Computed values

BiSnIn₄ (Pmma)
functional: DFT (r2SCAN)
real relative permittivity (n² − k²) at 633 nm: -31
imaginary part of the dielectric function at 633 nm: 28

Rh2PtZn (Cm)
functional: DFT (r2SCAN)
real relative permittivity (n² − k²) at 633 nm: -14
imaginary part of the dielectric function at 633 nm: 30

SnYOSe₂ (P4/nmm)
functional: r2SCAN+rVV10
real relative permittivity (n² − k²) at 633 nm: 4.1
imaginary part of the dielectric function at 633 nm: 2.0

TiLa₃As₅ (P6₃/mcm)
functional: DFT (r2SCAN)
real relative permittivity (n² − k²) at 633 nm: 7.1
imaginary part of the dielectric function at 633 nm: 17

PdMgSc (I4mm)
functional: DFT (r2SCAN)
real relative permittivity (n² − k²) at 633 nm: -4.1
imaginary part of the dielectric function at 633 nm: 13

SnNiMg (Pnma)
functional: DFT (r2SCAN)
real relative permittivity (n² − k²) at 633 nm: -2.4
imaginary part of the dielectric function at 633 nm: 10

InPt₃Sc₂ (P-3m1)
functional: DFT (r2SCAN)
real relative permittivity (n² − k²) at 633 nm: -7.6
imaginary part of the dielectric function at 633 nm: 6.4

La2Pt2Sn (P4/mbm)
functional: DFT (r2SCAN)
real relative permittivity (n² − k²) at 633 nm: 1.2
imaginary part of the dielectric function at 633 nm: 12

FeMn (P4/mmm)
functional: DFT (r2SCAN)
real relative permittivity (n² − k²) at 633 nm: 7.0
imaginary part of the dielectric function at 633 nm: 30

RhCaSb₂ (R3m)
functional: r2SCAN+rVV10
real relative permittivity (n² − k²) at 633 nm: 1.7
imaginary part of the dielectric function at 633 nm: 14

Rh₃MgB (P6₃/mmc)
functional: DFT (r2SCAN)
real relative permittivity (n² − k²) at 633 nm: -2.3
imaginary part of the dielectric function at 633 nm: 32

GaTiSc (P4/nmm)
functional: DFT (r2SCAN)
real relative permittivity (n² − k²) at 633 nm: -3.8
imaginary part of the dielectric function at 633 nm: 14

PdCu5Au6 (Immm)
functional: DFT (r2SCAN)
real relative permittivity (n² − k²) at 633 nm: -9.5
imaginary part of the dielectric function at 633 nm: 11

Sc₄AsP₂S (P2/m)
functional: DFT (r2SCAN)
real relative permittivity (n² − k²) at 633 nm: 8.4
imaginary part of the dielectric function at 633 nm: 8.2

Ag₂RhMg₃ (P4/mmm)
functional: DFT (r2SCAN)
real relative permittivity (n² − k²) at 633 nm: -15
imaginary part of the dielectric function at 633 nm: 11

Pt₂PdTi₅ (P-4m2)
functional: DFT (r2SCAN)
real relative permittivity (n² − k²) at 633 nm: -4.3
imaginary part of the dielectric function at 633 nm: 21

MgZn2Al (P4/mmm)
functional: DFT (r2SCAN)
real relative permittivity (n² − k²) at 633 nm: -34
imaginary part of the dielectric function at 633 nm: 33

Mg₂LaGe₂ (I4/mmm)
functional: DFT (r2SCAN)
real relative permittivity (n² − k²) at 633 nm: 5.6
imaginary part of the dielectric function at 633 nm: 20

Pd₆Mg₂B (P4/mmm)
functional: DFT (r2SCAN)
real relative permittivity (n² − k²) at 633 nm: -9.3
imaginary part of the dielectric function at 633 nm: 22

Sn₃PdCa₂ (Cm)
functional: DFT (r2SCAN)
real relative permittivity (n² − k²) at 633 nm: 1.3
imaginary part of the dielectric function at 633 nm: 23

Ga₈Pd (I4/mmm)
functional: DFT (r2SCAN)
real relative permittivity (n² − k²) at 633 nm: -41
imaginary part of the dielectric function at 633 nm: 21

ScZnAl2 (P4/mmm)
functional: DFT (r2SCAN)
real relative permittivity (n² − k²) at 633 nm: 7.7
imaginary part of the dielectric function at 633 nm: 28

MoNbZr₂C₄ (R3m)
functional: DFT (r2SCAN)
real relative permittivity (n² − k²) at 633 nm: -0.41
imaginary part of the dielectric function at 633 nm: 13

InMgAs (R-3m)
functional: r2SCAN+rVV10
real relative permittivity (n² − k²) at 633 nm: 16
imaginary part of the dielectric function at 633 nm: 21